| compound | space group | case | method | remark | result |
|---|---|---|---|---|---|
| Ga1 In1 O4 Zn1 | R3m, rhombohedral | Co interstitial defect, under the most favourable growth conditions for the dopant, Δμ_Co = 0 eV relative to the elemental phase | r2SCAN with HSE06 band edges | not converged with the cell's size; a lower state may be missing; an unsure finite-size correction; the guest may have taken a host atom's site; not checked against measurements | charge-state +4 formation energy (EF at the VB maximum) -3.48 eV |
| Bi3 Sb1 Te6 | R-3m, rhombohedral | F interstitial defect, ordered phase of the alloy, optimal growth conditions for incorporation, F chemical potential -3.34 eV relative to its elemental reference | r2SCAN+rVV10 with HSE06 band edges | a lower state may be missing; not checked against measurements | charge-state +1 formation energy (EF at the VB maximum) 1.16 eV; charge-state -1 formation energy (EF at the VB maximum) 1.25 eV; formation energy (EF = Eg/2) 0.90 eV |
| Aurivillius-phase SrBi2Ta2O9 | Cmc2_1, orthorhombic | Au dopant on a Bi site, Δμi = 0 for all elements, relative to the elemental phases | DFT-HSE06 | not checked against measurements | charge-state -2 formation energy (EF at the VB maximum) 8.78 eV |
| Al2 As1 Sb1 | P-4m2, tetragonal | C dopant on an As site, ordered alloy, at the chemical-potential limit that minimizes the defect formation energy, μ_C = 0 eV and μ_As = -0.82 eV referenced to the elements | r2SCAN+rVV10 with HSE06 band edges | not checked against measurements | charge-state -1 formation energy (EF at the VB maximum) 2.12 eV; formation energy (EF = Eg/2) 1.45 eV |
| tausonite (SrTiO3) | - | Co dopant on a Ti site, Δμi = 0 for all elements, relative to the elemental phases | DFT-HSE06 | a hybrid suits this metal reservoir poorly; not checked against measurements | charge-state +3 formation energy (EF at the VB maximum) 5.83 eV |
| inverse spinel Zn2SnO4 | P4_122, tetragonal | Ti interstitial defect, under the most favourable growth conditions for the dopant, Δμ_Ti = -4.46 eV relative to the elemental phase | r2SCAN with HSE06 band edges | a lower state may be missing; an unsure finite-size correction; the guest may have taken a host atom's site; not checked against measurements | charge-state +4 formation energy (EF at the VB maximum) -7.33 eV; formation energy (EF = Eg/2) -0.79 eV |
| Al1 As8 Ga7 | F-43m, cubic | Si dopant on an Al site, ordered alloy, at the chemical-potential limit that minimizes the defect formation energy, μ_Si = -0.16 eV and μ_Al = -1.16 eV referenced to the elements | r2SCAN with HSE06 band edges | not checked against measurements | charge-state +1 formation energy (EF at the VB maximum) -0.42 eV; charge-state -1 formation energy (EF at the VB maximum) 3.24 eV; formation energy (EF = Eg/2) 0.32 eV |
| galena (PbS) | - | Ta dopant on a Pb site, at the chemical-potential limit giving the lowest formation energy, Δμ(Ta) = -1.4 eV, Δμ(Pb) = 0 eV (elemental references) | r2SCAN+rVV10 with HSE06 band edges | not checked against measurements | charge-state +3 formation energy (EF at the VB maximum) -0.58 eV; formation energy (EF = Eg/2) 0.63 eV |
| Al1 Ga3 P4 | P-43m, cubic | Si interstitial defect, ordered phase of the alloy, optimal growth conditions for incorporation, Si chemical potential 0 eV relative to its elemental reference | r2SCAN with HSE06 band edges | a lower state may be missing; not checked against measurements | charge-state +2 formation energy (EF at the VB maximum) 2.32 eV; charge-state +1 formation energy (EF at the VB maximum) 3.74 eV; charge-state -1 formation energy (EF at the VB maximum) 6.52 eV |
| alpha-BeO | - | Fe interstitial defect, under the most favourable growth conditions for the dopant, Δμ_Fe = 0 eV relative to the elemental phase | r2SCAN with HSE06 band edges | a lower state may be missing; an unsure finite-size correction; the guest may have taken a host atom's site; not checked against measurements | charge-state +3 formation energy (EF at the VB maximum) -1.90 eV |
| rhombohedral Bi2Se3 | R-3m, rhombohedral | Li dopant on a Bi site, at the chemical-potential limit giving the lowest formation energy, Δμ(Li) = -2.21 eV, Δμ(Bi) = -1.09 eV (elemental references) | r2SCAN+rVV10 with HSE06 band edges | not checked against measurements | charge-state -2 formation energy (EF at the VB maximum) 1.20 eV; formation energy (EF = Eg/2) 0.39 eV |
| Al8 As7 Sb1 | F-43m, cubic | Li interstitial defect, ordered phase of the alloy, optimal growth conditions for incorporation, Li chemical potential -0.84 eV relative to its elemental reference | r2SCAN with HSE06 band edges + a hydrogenic model with r2SCAN's band mass | a lower state may be missing; not checked against measurements | charge-state 0 formation energy (EF at the VB maximum) 1.06 eV |
| quartz-type GeO2 | - | Se dopant on an O site, at the chemical-potential limit giving the lowest formation energy, Δμ(Se) = -0.47 eV, Δμ(O) = -2.64 eV (elemental references) | r2SCAN with HSE06 band edges | an unsure finite-size correction; not checked against measurements | charge-state +3 formation energy (EF at the VB maximum) -3.76 eV |
| Al3 As4 In1 | P-43m, cubic | Na dopant on an Al site, ordered alloy, at the chemical-potential limit that minimizes the defect formation energy, μ_Na = -0.92 eV and μ_Al = -1.14 eV referenced to the elements | r2SCAN with HSE06 band edges | an unsure finite-size correction; not checked against measurements | charge-state +4 formation energy (EF at the VB maximum) 2.86 eV |
| Hf1 O2 | Pca2_1, orthorhombic | Re dopant on a Hf site, Δμi = 0 for all elements, relative to the elemental phases | DFT-HSE06 | an unsure finite-size correction; a hybrid suits this metal reservoir poorly; not checked against measurements | charge-state -5 formation energy (EF at the VB maximum) 32.58 eV |
| C1 N4 Si2 | Aea2, orthorhombic | Sc dopant on a C site, μ_Sc = -4.75 eV and μ_C = 0 eV, referenced to the elements | r2SCAN with HSE06 band edges | the host itself is unstable; the chemical potentials are unsure; not converged with the cell's size; an unsure finite-size correction; not checked against measurements | charge-state +3 formation energy (EF at the VB maximum) 0.93 eV; charge-state -4 formation energy (EF at the VB maximum) 24.32 eV; charge-state -5 formation energy (EF at the VB maximum) 30.32 eV |